Calculated properties

With ωB97M-V//ωB97X-D3(BJ), we obtain for gaseous ScH(OiPr)2 (name: hydridodiisopropoxoscandium) a H 1s weight in the hole orbital created by vertical ionization of 66 %, a Sc 4s weight in the hole orbital created by vertical ionization of 11 %, an O 2p weight in the hole orbital created by vertical ionization of 10 %, a Sc 3d weight in the hole orbital created by vertical ionization of 6 %, a proportion of the orbital losing an electron on vertical ionization that is not described by the free atoms' occupied shells of 4 % and a root-mean-square (RMS) radius of the orbital from which the electron is removed in vertical ionization of 1.6 angstrom.